DFT results

BaAg6Te4 [Cm] by r²SCAN+rVV10 -> ΔEf -0.4 eV atom⁻¹
C15H15NO3S [P-1] by r²SCAN+rVV10 -> ΔEf -0.2 eV atom⁻¹
RbHgNpTe3 [Cmcm] by r²SCAN+rVV10 -> ΔEf -1.0 eV atom⁻¹
PbCuCoF6 [C2/c] by r²SCAN+U -> ΔEf -2.2 eV atom⁻¹
K2HgPu3O12 [C2/m] by r2SCAN -> ΔEf -2.2 eV atom⁻¹
Lu2Ir2O7 [Fd-3m] by r2SCAN -> ΔEf -2.3 eV atom⁻¹
CoPdB [Fdd2] by r2SCAN -> ΔEf -0.1 eV atom⁻¹
Ti5O9 [P-1] by r²SCAN+U -> ΔEf -3.3 eV atom⁻¹ [measured: formation enthalpy = -3.1978 eV/atom (298 K)]
Au4Ga3Sn [Pmm2] by r2SCAN -> ΔEf -0.1 eV atom⁻¹
NaCaTlSn [F-43m] by r2SCAN -> ΔEf -0.4 eV atom⁻¹
LaAgIn5 [P4/mmm] by r2SCAN -> ΔEf -0.4 eV atom⁻¹
YGaSe2 [R-3m] by r²SCAN+rVV10 -> ΔEf -1.4 eV atom⁻¹
Fr2KMn2F7 [I4/mmm] by r²SCAN+U -> ΔEf -3.0 eV atom⁻¹
KPu(AsO4)2 [C2/m] by r2SCAN -> ΔEf -1.9 eV atom⁻¹
Cs3Tl2NpCl9 [P-3m1] by r²SCAN+U -> ΔEf -1.9 eV atom⁻¹
Hf2Cu2Sn [P4/mbm] by r2SCAN -> ΔEf -0.3 eV atom⁻¹